DFT results

SrAl2Ge2 (I4/mmm) was studied in DFT (r2SCAN), where its density equals 4.26 g/cm³, its cohesive energy equals 3.76 eV/atom and its states at Fermi level equals 0.119 per eV per atom.
Within DFT (r2SCAN), Mo2SiSe4S2 (Pc) is found to have a density of 4.42 g/cm³, an energy above competing phases of 21 meV/atom and a cohesive energy of 4.28 eV/atom.
Ta3InS6 (R32) was studied in r2SCAN+rVV10, where its density equals 6.79 g/cm³, its energy above competing phases equals 11 meV/atom, its cohesive energy equals 5.76 eV/atom and its states at Fermi level equals 0.50 per eV per atom.
AlZnCa2 (Pmc21) was studied in DFT (r2SCAN), where its density equals 2.60 g/cm³, its energy above competing phases equals 46 meV/atom, its cohesive energy equals 2.55 eV/atom and its states at Fermi level equals 0.67 per eV per atom.
AgSbO3 (C2/m) was studied in DFT (r2SCAN), where its density equals 6.50 g/cm³, its energy above competing phases equals 8 meV/atom and its cohesive energy equals 3.90 eV/atom.
Fe2SiB2 (P4/mbm) was studied in DFT (r2SCAN), where its density equals 6.32 g/cm³, its energy above competing phases equals 137 meV/atom, its cohesive energy equals 5.38 eV/atom and its states at Fermi level equals 0.33 per eV per atom.
In experiments on CsNO2 (cubic, Pm-3m), the density is 3.5 g/cm³. CsNO2 (P3121) was studied in DFT (r2SCAN), where its density equals 3.61 g/cm³ and its cohesive energy equals 3.76 eV/atom.
Zn2NCl (Pna21) was studied in DFT (r2SCAN), where its density equals 4.44 g/cm³, its energy above competing phases equals -109 meV/atom and its cohesive energy equals 2.90 eV/atom.
Within DFT (r2SCAN), ordered Ag2HgGeSe1.5S2.5 (P1) (no spin) is found to have a density of 5.88 g/cm³ and a cohesive energy of 2.92 eV/atom.
Within r2SCAN+rVV10, Sr4Pd (Cmmm) is found to have a density of 3.34 g/cm³, an energy above competing phases of 9 meV/atom, a cohesive energy of 2.71 eV/atom and a states at Fermi level of 0.54 per eV per atom.
Within DFT (r2SCAN), PbBa6Ge14Si9O54 (Pm) is found to have a density of 4.55 g/cm³, an energy above competing phases of 27 meV/atom and a cohesive energy of 5.54 eV/atom.
Tc2V2Ti (P4/mmm) was studied in DFT (r2SCAN), where its density equals 8.22 g/cm³, its energy above competing phases equals 18 meV/atom, its cohesive energy equals 5.76 eV/atom and its states at Fermi level equals 0.50 per eV per atom.
AgSeO3 (C2/m) was studied in vdW-DF-cx, where its density equals 4.91 g/cm³, its energy above competing phases equals 27 meV/atom and its states at Fermi level equals 0.34 per eV per atom.
Within r2SCAN+rVV10, RbH2S3 (P1) is found to have a density of 2.16 g/cm³ and a cohesive energy of 2.92 eV/atom.
Within DFT (r2SCAN), Hf3SnO18As4 (Cm) is found to have a density of 5.73 g/cm³, an energy above competing phases of 8 meV/atom and a cohesive energy of 5.50 eV/atom.
In experiments on VNiLiO4 (spinel, Fd-3m), the density is 4.328 g/cm³ (X-ray density). VNiLiO4 (Imma) was studied in r2SCAN+U, where its density equals 4.36 g/cm³ and its energy above competing phases equals -8 meV/atom.
Within r2SCAN+rVV10, LiBeB5As (Cmce) is found to have a density of 3.16 g/cm³, an energy above competing phases of 21 meV/atom and a cohesive energy of 5.27 eV/atom.
Within r2SCAN+rVV10, Nd6Zn5 (Immm) is found to have a density of 6.96 g/cm³, an energy above competing phases of 48 meV/atom and a states at Fermi level of 0.99 per eV per atom.
Within DFT (r2SCAN), LaCuGeO (P4/nmm) is found to have a density of 6.68 g/cm³, an energy above competing phases of 44 meV/atom, a cohesive energy of 5.38 eV/atom and a states at Fermi level of 0.28 per eV per atom.
Within DFT (PBEsol), Ga2CoW3C (Fd-3m) is found to have a density of 14.41 g/cm³, an energy above competing phases of 72 meV/atom and a states at Fermi level of 0.62 per eV per atom.
PdNa2Se2 (Cmc21) was studied in r2SCAN+rVV10, where its density equals 4.69 g/cm³, its energy above competing phases equals -33 meV/atom and its cohesive energy equals 3.36 eV/atom.
Experiment gives BiS (phase not stated) a density of 7.7 g/cm³. Within r2SCAN+rVV10, BiS (P-3m1) is found to have a density of 7.25 g/cm³, an energy above competing phases of 40 meV/atom, a cohesive energy of 3.15 eV/atom and a states at Fermi level of 0.09 per eV per atom.
V10Ge5C6 (P-6m2) was studied in DFT (r2SCAN), where its density equals 6.48 g/cm³, its energy above competing phases equals 38 meV/atom, its cohesive energy equals 5.80 eV/atom and its states at Fermi level equals 0.65 per eV per atom.
Within DFT (r2SCAN), Fe2Mn3Si3 (P63/mcm) is found to have a density of 6.15 g/cm³, an energy above competing phases of -14 meV/atom, a cohesive energy of 4.49 eV/atom and a states at Fermi level of 0.39 per eV per atom.